Simulation summary

[LAK on r2SCAN geometries] amorphous InGaZnO4 with a low mass density of 5.53 g cm⁻³, In atom (bonded to 6 O; 2.81 Å from the defect) at interstitial H (charge +1; as a hydroxyl; nearest metals Zn at 2.5 Å, Zn at 2.5 Å, In at 2.8 Å, Zn at 3.4 Å and In at 3.5 Å) (remark: such values missed their lab check, which had only other elements; a learned potential made the glass; the sign means little, as η is near 1): ¹¹⁵In NQCC (C_Q) = -238 MHz
[r2SCAN] amorphous oxide with a metal composition of In:Ga:Zn = 2:1:2, In atom (bonded to 5 O at 2.10 to 2.25 Å), defect-free, melt-quenched sample 1 (remark: such values missed their lab check, which had only other elements; a learned potential made the glass): ¹¹⁵In NQCC (C_Q) = 191 MHz, quadrupole asymmetry parameter η = 0.64
[r2SCAN with semicore states] amorphous oxide with a metal composition of In:Ga:Zn = 4:2:3, In atom (bonded to 5 O at 2.10 to 2.41 Å), defect-free, melt-quenched sample 2 (remark: such values missed their lab check, which had only other elements; a learned potential made the glass; the sign means little, as η is near 1): ¹¹⁵In NQCC (C_Q) = 279 MHz
[r2SCAN] amorphous oxide with a metal composition of In:Ga:Zn = 3:1:1, In atom (bonded to 5 O at 2.01 to 2.33 Å), defect-free, melt-quenched sample 4 (remark: such values missed their lab check, which had only other elements; a learned potential made the glass): ¹¹⁵In NQCC (C_Q) = -351 MHz, quadrupole asymmetry parameter η = 0.39
[LAK on r2SCAN geometries] amorphous In-Ga mixed oxide with a molar In-to-Ga ratio of 1:2, In atom (with a share of the trapped electrons; neighbours O at 2.12, 2.15, 2.18 and 2.62 Å; nearest metal In at 2.72 Å; 2.85 Å from the defect) at interstitial H (charge -1; as a hydroxyl; nearest metals Ga at 2.4 Å, In at 2.5 Å, In at 2.8 Å, Ga at 2.9 Å and Ga at 3.0 Å) (remark: such values missed their lab check, which had only other elements; a learned potential made the glass; it may ionize in a larger cell; metals trap two of the electrons, and in HSE06 such forms are almost never as stable as charge +1): ¹¹⁵In NQCC (C_Q) = -289 MHz, quadrupole asymmetry parameter η = 0.40
[r2SCAN with semicore states] amorphous oxide with a metal composition of In:Ga:Zn = 1:3:6, In atom (bonded to 6 O at 2.08 to 2.27 Å), defect-free, melt-quenched sample 2 (remark: such values missed their lab check, which had only other elements; a learned potential made the glass): ¹¹⁵In NQCC (C_Q) = -215 MHz
[LAK on r2SCAN geometries] amorphous form of In2O3, In atom (bonded to 4 O; to 5 O without the defect; 2.37 Å from the defect) at an O vacancy holding one H (charge +1; as H on metal; the missing O was bonded to 4 In; nearest metals In at 2.0 Å, In at 2.1 Å, In at 2.4 Å, In at 2.4 Å and In at 3.7 Å) (remark: such values missed their lab check, which had only other elements; a learned potential made the glass; the sign means little, as η is near 1): ¹¹⁵In NQCC (C_Q) = 223 MHz
[r2SCAN] amorphous oxide with a metal composition of In:Ga:Zn = 4:1:1, In atom (bonded to 6 O; 3.75 Å from the defect) at an O vacancy (charge +2; the missing O was bonded to 4 In; nearest metals In at 2.2 Å, In at 2.2 Å, In at 2.7 Å, In at 3.4 Å and In at 3.7 Å) (remark: such values missed their lab check, which had only other elements; a learned potential made the glass; includes a lasting rearrangement of the glass; the sign means little, as η is near 1): ¹¹⁵In NQCC (C_Q) = 207 MHz, quadrupole asymmetry parameter η = 0.98